{"compound": "a perfect crystal of fcc Cu", "system": "pulled normal to (335) at 0 K with the lateral lattice held and no shear, in its smallest cell, which allows no slip", "method": "DFT (r2SCAN)", "mean lateral stress (at the highest normal stress, tension positive) [GPa]": 11.4}
{"compound": "interstitial B at the Σ5 (310)[001] symmetric tilt grain boundary in CsCl-type NiAl", "system": "coverage of 1 B per 0.52 nm² of grain boundary, strained in tension perpendicular to the boundary at 0 K without Poisson contraction, 112-site bicrystal supercell with a smallest lateral dimension of 5.7 Å and boundaries separated by 13 Å", "method": "DFT (r2SCAN)", "mean lateral stress (at the highest normal stress, tension positive) [GPa]": 17.2, "shear stress on the boundary plane (at the highest normal stress) [GPa]": 0.0}